Calculated properties

According to ωB97M-V//r²SCAN+rVV10, the reaction Si2H6 → SiH2(SiH3)* + H* on amorphous Al2O3 with 7.2 OH/nm² (1.11 nm² periodic slab model) (remark: r2SCAN+rVV10 missed its lab check on barriers; a lower path may exist; one patch of a glass that a learned potential made; the saddle may be that of another motion; the slab has a lower form) has a transition-state energy relative to the separated reactants of 0.85 eV.
At the r²SCAN-D4//ωB97X-D3(BJ) level, the gas-phase EI fragmentation Sn(OAc) + e⁻ → [OAc]⁺ (rearrangement ion) + Sn + 2e⁻ (remark: not checked against measurements; an atom's spin-orbit lowering may be too small) shows a thermodynamic energy threshold E_thr at 0 K of 11.86 eV.
According to LAK, the O vacancy in Ti3AlC(001)/m-HfO2(001)/Ti3AlC(001) (2.0 Å from the outermost atomic plane of the electrode at interface 1, coordinated by 2 Hf and 1 Ti, 7.5×10¹³ cm⁻²) (remark: one site in one model; not checked against measurements) has a formation energy at the metal gate Fermi level, chemical potential from O2 molecules of 5.09 eV, a reaction energy for O scavenging from this site by the electrode, interstitial incorporation in its interior (negative = exothermic) of 1.25 eV, a ΔE(O at this site + existing V_C in electrode → O on the C site), negative if downhill of -0.07 eV and an energy to move O from this site to the nearer interface (negative if favorable) of -0.46 eV.
At the rev-vdW-DF2 level, atomic Cl adsorbed on Al-terminated RuAl(100) shows an adsorption-induced change in zero-point energy of 0.02 eV, a q_Bader(ads) of -0.87 e, a work function change upon adsorption at one adsorbate per 1.07 nm² of 0.73 eV and a top harmonic vibrational frequency of the adsorbed species of 274 cm-1.
At the r²SCAN+rVV10 level, one zinc atom on an unsupported 1T-phase HfS2 monolayer with one sulfur vacancy on the upper side (remark: not checked against measurements) shows a permeation barrier through the sheet from the upper side, relative to the adsorption site where the atom lands of 1.79 eV and an Eb(bottom→top) through the sheet, referenced to the landing site of 0.80 eV.
At the r2SCAN level, a Se_O center in indium gallium zinc oxide (P2/m, no. 10) (row-ordered Ga/Zn, charge state 0, at the O site coordinated to 1 Ga (1.94 Å) and 3 In (2.21–2.23 Å)) shows a Bader charge on a single Ga atom at 2.3 Å from the defect centre of 1.80 e, an In Bader charge (mean of 3 atoms, 2.5 Å from defect centre) of 1.83 e, an O Bader charge (mean of 3 atoms, 3.0 Å from defect centre) of -1.30 e, an O Bader charge (mean of 2 atoms, 3.1 Å from defect centre) of -1.28 e, a Bader charge on a single O atom at 3.2 Å from the defect centre of -1.30 e and an O Bader charge (mean of 5 atoms, 3.3 Å from defect centre) of -1.29 e.
According to r²SCAN+rVV10, the polar Pca2₁ phase of HfO2 with 3.12 cat.% Ba and compensating vacancies on 1.56% of O sites (biaxially strained (-3%) (001) film, single Hf31BaO63 SQS, coherent polarization reversal through the tetragonal structure) (remark: not checked against measurements) has a polarisation switching barrier of 111.2 meV per formula unit, a relative energy of the reversed state (initial state = 0, dopants not redistributed) of 67.5 meV per formula unit and a switched charge density along c divided by two (Ps) of 56.9 μC/cm².
At the BEEF-vdW on rescaled rev-vdW-DF2 geometries level, Hf in place of one Rh atom 4.5 Å below the stepped Rh(211) surface (remark: the same calculation in rev-vdW-DF2 missed its lab check on pure metals) shows an E_sub (Hf replacing Rh, solid Hf and Rh as references) of -2.30 eV.
At the DD-PBE0 level, interstitial F in amorphous Ga-Zn oxide (Ga:Zn = 1:1) (at a site where it rests at charge -1 as a fluoride ion, with F bonded to Zn at 1.87 Å, Zn at 2.02 Å, Fermi level at the conduction band minimum, against ½F2) (remark: a learned potential made the glass; not checked against measurements; one site in one model) shows a formation energy in charge state -1 of -4.72 eV.
At the rev-vdW-DF2 level, CH2NH2* dissociation to CH2NH* + H* at the (0001) surface of cobalt shows a length of the breaking N-H bond in the transition state of 1.47 Å, a ν_imag of the transition state (magnitude, slab frozen) of 1189 cm-1, a net charge on the adsorbate at the saddle point (Bader partitioning) of -0.37 e and a zero-point energy correction to the forward activation energy of -0.23 eV.
According to HSE06, Y5Si3 (P63/mcm, no. 193) (geometry optimized at the r²SCAN level) has an average carrier speed at the Fermi level of 2.83 ×10⁵ m/s.
According to rev-vdW-DF2//r²SCAN+rVV10, the reaction Hf* + F* + SiBr4(g) → HfBr* + SiFBr3(g) at a top Hf atom (originally bonded to 6 F) on amorphous HfOF2 (1.39 nm² cell) (remark: not checked against measurements; one site of one small amorphous model) has a ΔE_rxn for the ligand-uptake step of -0.19 eV.
According to PBEsol, rutile TiO2 with 2 Ti replaced by Al and 1 oxygen vacancy in a supercell of 8 formula units (epitaxial (001) film at a biaxial strain of -1%, most stable of the arrangements tested, Cm phase, in the ideal rutile frame with a ≤ b) (remark: the same calculation in PBEsol on the r2SCAN+rVV10 structure missed its lab check) has an optical dielectric constant ε_opt (E ∥ a) of 5.59, a clamped-ion permittivity along the b axis of 5.59 and an ε∞ (E ∥ c) of 6.48.
According to PBEsol (partly with r²SCAN force constants) + T-matrix and Boltzmann transport, a Ti_Al center in wurtzite aluminium nitride (1 × 10²⁰ cm⁻³ neutral defects, each with 1 unpaired spin) (remark: the same calculation in r2SCAN missed its lab check; leaves out scattering by the defect's spin or reorientation; the force constants are rough; sensitive to a small gap between the defect's levels) has a mean phonon-defect scattering rate τ⁻¹ at a frequency of 2 THz of 1.4 ns⁻¹, a mean phonon-defect scattering rate τ⁻¹ at a frequency of 3 THz of 38 ns⁻¹, a mean phonon-defect scattering rate τ⁻¹ at a frequency of 4 THz of 100 ns⁻¹, a mean phonon-defect scattering rate τ⁻¹ at a frequency of 6 THz of 100 ns⁻¹, a mean phonon-defect scattering rate τ⁻¹ at a frequency of 8 THz of 77 ns⁻¹ and a mean phonon-defect scattering rate τ⁻¹ at a frequency of 12 THz of 63 ns⁻¹.
According to PBEsol, wurtzite AlN co-doped with Zn (16.7% of cation sites) and Si (16.7% of cation sites) ((0001) film, -2% epitaxial strain, one Al32Zn8Si8N48 SQS supercell) (remark: not checked against measurements) has a static dielectric constant perpendicular to c at fixed strain of 8.72 and an ε∥(0) for E ∥ c at fixed strain of 10.02.
At the r2SCAN level, wurtzite GaN with Lu on 8.33% of the cation sites ((0001) film at +1% biaxial strain, one quasi-random Ga44Lu4N48 cell) (remark: not checked against measurements) shows a static dielectric constant perpendicular to c at fixed strain of 10.19 and an ε∥(0) for E ∥ c at fixed strain of 11.44.
At the PBE0-D3(BJ)//ωB97X-D3(BJ) level, dissociative electron attachment to gas-phase SiHFBr yielding SiHBr⁻ + F (remark: not checked against measurements) shows a thermodynamic energy threshold E_thr at 0 K of 3.68 eV.
According to r²SCAN+rVV10, one Ne atom in amorphous phase of TiO2 (at rest in the lowest-energy site of one cell, centered 2.43 Å from the nearest atom of the pristine glass, shortest contact Ne–O 2.56 Å) (remark: a learned potential made the glass) has a neon partial charge from Bader analysis of -0.04 e, a largest atomic displacement u_max (glass atoms only) of 0.13 Å and a strain energy of the glass network of 0.04 eV.
According to rev-vdW-DF2//r²SCAN+rVV10, the reaction S(g) → S(surface) on initially bare Mo(110), after adsorbing 10.7 S per nm² (0.84 nm² cell) (remark: r2SCAN+rVV10 missed its lab check) has a mean reaction energy between zero coverage and this coverage of -5.57 eV.
According to r2SCAN, a Zn atom (neighbours O at 1.92, 1.97 and 2.00 Å; H at 1.67 Å; nearest metal Zn at 2.97 Å; 1.67 Å from the defect) at an O vacancy holding one H (charge +1; as H on metal; the missing O was bonded to 4 Zn; nearest metals Zn at 1.7 Å, Zn at 2.1 Å, Zn at 2.8 Å, Zn at 3.2 Å and Zn at 3.6 Å) in non-crystalline Ga-Zn oxide of metal composition Ga:Zn = 1:5 (remark: such values missed their lab check; a learned potential made the glass; includes a lasting rearrangement of the glass) has a ⁶⁷Zn quadrupole coupling constant (C_Q) of 11.0 MHz and an electric-field-gradient (EFG) asymmetry η of 0.67.
At the rev-vdW-DF2 level, the reaction AlFI(a) → AlI(a) + F(a) on Al-terminated γ-TiAl(110) shows a length of the breaking Al-F bond in the transition state of 3.40 Å, a ν_imag of the transition state (magnitude, slab frozen) of 98 cm-1, a net charge on the adsorbate at the saddle point (Bader partitioning) of -1.28 e and a zero-point energy correction to the forward activation energy of -0.02 eV.
At the DLPNO-CCSD(T)/CBS//B3LYP-D4 plus ωB97M-V/SMD solvation level, silicon–chlorine bond cleavage by HF in aqueous media on a halogen-etched silicon surface modeled as a Si(SiH3)3–Cl cluster (associative pathway, 3 additional explicit waters, etchant concentration 1 mol/L) (remark: this method missed its lab check) shows a ΔG of the reactant complex vs. separated reactants (25 °C) of 31.9 kJ mol⁻¹, a free energy of the Si–F bond-forming transition state TS1 relative to the isolated reactants at 25 °C of 42.1 kJ mol⁻¹, a ΔG(separated reactants → intermediate adduct) at 25 °C of 30.9 kJ mol⁻¹ and a Gibbs free energy of the product complex relative to the separated reactants at 25 °C of 8.1 kJ mol⁻¹.
According to RPBE, a single N adatom on Fe(100) (remark: not checked against measurements) has an adatom adsorption energy E_ads (gas-phase atom as zero, negative if bound) of -6.176 eV.
According to LDA, wurtzite ZnO co-doped with Li (8.33% of cation sites) and Sc (8.33% of cation sites) (zero pressure, one Zn40Li4Sc4O48 SQS) (remark: the same calculation in HSE06 missed its lab check) has a calculated Eg (counting any defect levels) of 1.1 eV.
According to r2SCAN, an In atom (neighbours O at 2.12, 2.16, 2.16 and 2.22 Å; H at 1.79 Å; nearest metal In at 3.23 Å; 1.79 Å from the defect) at an O vacancy holding one H (charge -1; as H on metal; the missing O was bonded to 2 In, 1 Ga and 1 Zn; nearest metals Ga at 2.1 Å, In at 2.1 Å, Zn at 2.4 Å, In at 2.5 Å and In at 3.6 Å) in amorphous In-Ga-Zn-O (In:Ga:Zn = 3:2:1) (remark: such values missed their lab check, which had only other elements; a learned potential made the glass; metals trap two of the electrons, and in HSE06 such forms are almost never as stable as charge +1; includes a lasting rearrangement of the glass) has a C_Q (e²qQ/h) of ¹¹⁵In of 375 MHz and an electric-field-gradient (EFG) asymmetry η of 0.52.
At the rev-vdW-DF2 level, an ordered monolayer of the aminosilane C16H34F3NSi (O-H* + R-SiMe2(NMe2) → O-SiMe2R* + HNMe2, R = 12,12,12-trifluorododecyl) on α-cristobalite SiO2(101) with 4.9 single silanols per nm² (2.45 molecules per nm², 2 per cell) (remark: this kind of calculation missed its lab check; such tilts were far too large) shows an average angle between the molecular tails and the surface normal of 61.5 degrees.
At the ωB97M-V/SMD//B3LYP-D4 level, HF attack on Si(OH)3-C(SiH3)3 (a cluster representing SiC or SiCO) in water leading to Si–C cleavage (associative pathway, 3 additional explicit waters, etchant concentration 1 mol/L) (remark: this method missed its lab check) shows an electronic energy change on forming the reactant complex from the isolated reactants of -37.6 kJ mol⁻¹, a ΔE‡_el (separated reactants → TS1, Si-F bond formation) of -1.4 kJ mol⁻¹, a relative electronic energy of the first intermediate (adduct, separated reactants = 0) of -23.3 kJ mol⁻¹, a ΔEel(separated reactants → IM2, bond broken and new group on the central atom) of 50.8 kJ mol⁻¹, an electronic energy of the third transition state (3 hydrogen transfers) with respect to the isolated reactants of 57.1 kJ mol⁻¹ and an electronic energy of the post-reaction complex with respect to the separated reactants of -127.1 kJ mol⁻¹.
At the DD-RSH-CAM level, Na on Ge's site in zinc-blende GeSi (F-43m) (remark: a further charge may be stable) shows a maximum stable charge state of 0.00 e and a lowest stable net charge of -2 e.
According to r²SCAN+rVV10, Sb-doped puckered SnSe monolayer, Sb on the Sn sublattice, free-standing has a stable defect charge q (EF = midgap) of 1 e.
According to r2SCAN, Y-doped t-HfO2 (P42/nmc) with 6.25% cation substitution, 1.56% charge-compensating and 1.56% uncompensated O vacancies per O site (zero pressure, one Hf30Y2O62 SQS) (remark: not checked against measurements; the tetragonal cell is distorted, and is tetragonal only on average) has a pseudocubic short-axis length of 5.087 Å, a bpc (apc ≤ bpc ≤ cpc) of 5.088 Å and a longest edge of the pseudocubic cell of 5.181 Å.
According to r2SCAN, a F_i center in c-boron monoarsenide (charge state +1) (remark: its structure depends on the supercell's size) has a minimum fluorine–boron separation r_min of 1.46 Å, a minimum fluorine–arsenic separation r_min of 1.86 Å, a d(F–As) for the 2nd closest As atom of 2.44 Å, a d(F–B) for the 2nd closest B atom of 2.65 Å and a separation between fluorine and its 3rd closest neighbouring boron atom of 2.72 Å.
According to LDA, h-BN-like AlN constrained to flat layers with 25% cation-site In forming continuous columns along [0001] (no applied stress or strain, modeled with an Al36In12N48 cell) (remark: not checked against measurements) has an energy relative to the wurtzite phase of 332.9 meV per formula unit.